fluorosilicate glass (SiOF) with 7% F (modelled as Si36F8O68), reaction Si-F + H2 → Si-H + HF of one molecule with one Si-F bond, at one 1.59 Å bond picked for a low transition state, with the attacked Si bonded to F at 1.59, O at 1.60, O at 1.60 and O at 1.62 Å, and the leaving F to 1 Si, at the transition state by r2SCAN+rVV10 (remark: the glass is a bond-switching model) -> imaginary vibrational frequency with the remaining glass atoms frozen 764 1/cm, separation between the Si under attack and the departing F 2.01 Å, Si···H separation of the attacked centre and the guest molecule's attacking atom 1.66 Å, distance between the molecule's attacking and transferred hydrogen atoms 0.94 Å, distance d(F–H) between the leaving and transferred atoms 1.25 Å
organosilicate glass (SiCOH) with CH2 as a quarter of its bridges (modelled as Si32C16O48H32), reaction Si-O + H2 → Si-H + H-O of one molecule with one Si-O bond, at one 1.63 Å bond picked for a low transition state, with the attacked Si bonded to 3 O and 1 C, and the leaving O to 2 Si at an angle of 138° to the bond, at the transition state by r2SCAN+rVV10 (remark: the glass is a bond-switching model) -> imaginary vibrational frequency with the remaining glass atoms frozen 924 1/cm, separation between the Si under attack and the departing O 1.84 Å, Si···H separation of the attacked centre and the guest molecule's attacking atom 1.69 Å, distance between the molecule's attacking and transferred hydrogen atoms 1.18 Å, distance d(O–H) between the leaving and transferred atoms 1.10 Å
organosilicate glass (SiCOH) with two methyl groups to three Si (modelled as Si27C18O45H54), reaction Si-CH3 + HF → Si-F + CH4 of one molecule with one Si-CH3 bond, at one 1.83 Å bond picked for a low transition state, with the attacked Si bonded to 3 O and 1 C, and the leaving C to 3 H and 1 Si at angles of 109°, 110° and 113° to the bond, at the transition state by r2SCAN+rVV10 (remark: the glass is a bond-switching model) -> imaginary vibrational frequency with the remaining glass atoms frozen 665 1/cm, separation between the Si under attack and the departing C 2.08 Å, d(Si–F) between the attacked atom and the F from the molecule 1.95 Å, distance between the F of the molecule and the transferred H 1.26 Å, distance d(C–H) between the leaving and transferred atoms 1.28 Å
Si₄O₅N₂ (amorphous), reaction Si-O + HF → Si-F + H-O of one molecule with one Si-O bond, TS, one site selected for a low TS, site geometry: d(Si–O) = 1.64 Å, ∠Si–O–Si = 125°, neighbors: 3 O + 1 N (attacked Si), 2 Si (leaving O) by r2SCAN+rVV10 (remark: a learned potential made the glass; the attacked bond doesn't fully break) -> imaginary vibrational frequency with the remaining glass atoms frozen 800 1/cm, separation between the Si under attack and the departing O 1.79 Å, d(Si–F) between the attacked atom and the F from the molecule 1.90 Å, distance between the F of the molecule and the transferred H 1.13 Å, distance d(O–H) between the leaving and transferred atoms 1.30 Å